compound & space group & system & theory & remark & result & observed \\
\hline
BaSnO2 & P4mm & - & optB88-vdW & - & hole effective mass m$_{h}$* harmonically averaged over directions 0.986 m₀; Voigt–Reuss–Hill shear modulus 18.84 GPa; Hill-averaged Young's modulus 50.56 GPa; elastic constant C$_{11}$ 86.51 GPa; elastic constant C$_{12}$ 77.63 GPa & - \\
ordered Ga$_{0.5}$Al$_{0.5}$P & P$\bar{4}$m2 & -2.4% biaxial strain in the (100) plane & DFT-PBEsol & - & hole effective mass m$_{h}$* harmonically averaged over directions 0.282 m₀; E$_{strained}$ − E$_{unstrained}$ 13.58 meV/atom; average in-plane normal stress (+ tensile, − compressive) -4.444 GPa & - \\
B$_{8}$N$_{7}$P & Fmm2 & - & GFN1-xTB (tight binding) & doubtful & hole effective mass m$_{h}$* harmonically averaged over directions 0.691 m₀ & - \\
GaIn$_{5}$Se$_{6}$ & - & 2D slab, +1.5% biaxial strain in its plane & PBE+D3(BJ) & - & hole effective mass m$_{h}$* harmonically averaged over directions 4.410 m₀; E$_{strained}$ − E$_{unstrained}$ 3.412 meV/atom; mean in-plane stress (σ$_{xx}$ + σ$_{yy}$)/2 (negative in compression) 0.982 N/m & - \\
Ti$_{2}$SrBaO$_{6}$ & Amm2 & +0.5% biaxial strain in the (010) plane & DFT-PBEsol & - & hole effective mass m$_{h}$* harmonically averaged over directions 1.187 m₀; E$_{strained}$ − E$_{unstrained}$ 0.580 meV/atom; average in-plane normal stress (+ tensile, − compressive) 1.653 GPa & - \\
ordered WS$_{0.5}$Se$_{1.5}$ & P3m1 & -1.5% uniaxial strain along [1-100] & DFT (r2SCAN) & - & hole effective mass m$_{h}$* harmonically averaged over directions 0.765 m₀ & - \\
TiO$_{2}$ & Fd$\bar{3}$m & -1.5% biaxial strain in the (110) plane & GLLB-SC & doubtful & hole effective mass m$_{h}$* harmonically averaged over directions 1.873 m₀ & unstrained TiO2 (anatase, I41/amd): hole mass = 0.8 m_e \\
MgZn3O4 & Pm & -0.75% biaxial strain in the (010) plane & DFT (r2SCAN) & - & hole effective mass m$_{h}$* harmonically averaged over directions 0.806 m₀; E$_{strained}$ − E$_{unstrained}$ 0.953 meV/atom; average in-plane normal stress (+ tensile, − compressive) -1.696 GPa & - \\
SnGe3Se4 & - & sheet, +0.8% biaxial strain in its plane & rSCAN & doubtful: it relaxed to a cell whose proportions differ from the given one's by over 8% & hole effective mass m$_{h}$* harmonically averaged over directions 0.337 m₀; E$_{strained}$ − E$_{unstrained}$ 0.691 meV/atom; mean in-plane stress (σ$_{xx}$ + σ$_{yy}$)/2 (negative in compression) 0.369 N/m & - \\
TiAl$_{2}$SrO$_{6}$ & R32 & at 3 GPa & DFT-PBEsol & - & hole effective mass m$_{h}$* harmonically averaged over directions 1.327 m₀ & - \\
Sr2TiSnO6 & Pmm2 & at 5 GPa & r²SCAN+D3(BJ)-ATM & doubtful & hole effective mass m$_{h}$* harmonically averaged over directions 1.122 m₀ & - \\
SnGeSi2O8 & Cmm2 & -0.8% biaxial strain in the (100) plane & DFT-PBEsol & - & hole effective mass m$_{h}$* harmonically averaged over directions 1.357 m₀; E$_{strained}$ − E$_{unstrained}$ 2.645 meV/atom; average in-plane normal stress (+ tensile, − compressive) -5.309 GPa & - \\
CdSc$_{2}$S$_{4}$ & I$\bar{4}$2d & - & DFT-PBE & - & hole effective mass m$_{h}$* harmonically averaged over directions 0.851 m₀ & - \\
Al5P4As & Imm2 & -3% uniaxial strain along [100] & WC & - & hole effective mass m$_{h}$* harmonically averaged over directions 0.407 m₀; E$_{strained}$ − E$_{unstrained}$ 7.404 meV/atom; axial stress under uniaxial loading (tensile positive) -3.782 GPa & - \\
hexagonal BaCl$_{2}$ & - & -1% uniaxial strain along [11-20] & DFT-PBEsol & - & hole effective mass m$_{h}$* harmonically averaged over directions 1.084 m₀; E$_{strained}$ − E$_{unstrained}$ 0.353 meV/atom; axial stress under uniaxial loading (tensile positive) -0.408 GPa & - \\
NbYBa$_{2}$O$_{6}$ & Fm$\bar{3}$m & -0.75% biaxial strain in the (001) plane & DFT (r2SCAN) & doubtful & hole effective mass m$_{h}$* harmonically averaged over directions 1.441 m₀ & - \\